Calculated properties

Calculations on W₃VSe₈ in P6̄m2 with r2SCAN+D3(BJ) yield a magnetic moment per atom of 0.08 μB per atom.
Calculations on Ta₅Mn₄Co in P4/mmm with r2SCAN meta-GGA yield a magnetic moment per atom of 0.17 μB per atom.
With DFT (PBEsol), we obtain for ordered Fe₃Sn₀.₅Si₀.₅ in P4/mmm (uniaxial strain ∥ [110]: +3.6%, transverse dimensions constant) a magnetic moment per atom of 1.45 μB per atom.
With r2SCAN meta-GGA, we obtain for B35 FeGe (uniaxially strained by +2.4% along [112̄0]) a magnetic moment per atom of 1.12 μB per atom. In the lab, unstrained FeGe (B20, P213) shows a saturation moment per atom of 0.5 μB (bulk, field-saturated helimagnet).
Calculations on MgMnMo₂O₈ in P2 (biaxially strained by +1% in the (010) plane, cell otherwise fixed) with HSE06 hybrid DFT yield a magnetic moment per atom of 0.42 μB per atom.
Calculations on V₂FeCo in P4/mmm (fixed Ti₂FeCo cell) with rMS-RPBEl yield a magnetic moment per atom of 0.68 μB per atom.
With DFT (PBEsol), we obtain for MnFe2Ge3 in Cmmm a magnetic moment per atom of 0.77 μB per atom.
Calculations on PrAuO₃ in R3̄c with HSE06 hybrid DFT yield a magnetic moment per atom of 0.39 μB per atom.
With TASK, we obtain for SnVMoS6 in P3m1 (at 2 GPa) a magnetic moment per atom of 0.12 μB per atom.
Calculations on Cr3Sn in Pm-3n (on the lattice of Mo3Sn) with r2SCAN+rVV10 yield a magnetic moment per atom of 2.47 μB per atom.
With HSE06 hybrid DFT, we obtain for FeCu₃C₆N₆ in P3̄1m ((112̄0)-plane biaxial strain: -1.5%) a magnetic moment per atom of 0.06 μB per atom.
Calculations on MnCo in Pm3̄m with r2SCAN meta-GGA yield a magnetic moment per atom of 2.02 μB per atom.
With PBEsol+SOC, we obtain for LaNiO2 in P4/mmm (+1.6% uniaxial strain along [001]) a magnetic moment per atom of 0.03 μB per atom.
Calculations on CMn₂ in P3̄m1 with r2SCAN+rVV10 yield a magnetic moment per atom of 1.68 μB per atom.
With DFT (PBEsol), we obtain for NiRhPdGa in F4̄3m ((001)-plane biaxial strain: +1%) a magnetic moment per atom of 0.20 μB per atom.
With rVV10, we obtain for C4H12Br4FeP in F-43m (+2% biaxial strain in the (001) plane) a magnetic moment per atom of 0.23 μB per atom.
Calculations on YFeB in P4/nmm (at 8 GPa) with vdW-DF-cx yield a magnetic moment per atom of 0.10 μB per atom.
With BEEF-vdW, we obtain for MoCo5 in Cmmm a magnetic moment per atom of 0.86 μB per atom.
With HSE12s, we obtain for hexagonal U₃O₈ (starting from the Amm2 structure) a magnetic moment per atom of 0.18 μB per atom.
With BEEF-vdW, we obtain for Ba₂CoLiN in P4/mmm (fixed Ba₂CoAgN cell) a magnetic moment per atom of 0.00 μB per atom.
With DFT (PBEsol), we obtain for CoNi3Se2S2 in Cmm2 a magnetic moment per atom of 0.18 μB per atom.
With DFT-LDA, we obtain for Cr₂InTaO₆ in R3 a magnetic moment per atom of 0.20 μB per atom.
With SCAN+rVV10, we obtain for Co₃Ni in P6₃/mmc a magnetic moment per atom of 1.50 μB per atom.
Calculations on Fe₃Ni in Immm (at 8 gigapascals) with r2SCAN meta-GGA yield a magnetic moment per atom of 2.22 μB per atom.